Computed values

vacant O site near the boundary between non-crystalline HfO2 and non-crystalline InGaZn4O7, 2.9 Å into the amorphous InGaZn4O7 from interface 2, at a site bonded to 1 Ga + 3 Zn by HSE06 (remark: one site in one model; this method missed its lab check) => one third of the trace of the 67Zn hyperfine tensor A, atom with the most spin, charge state +1 431.9 MHz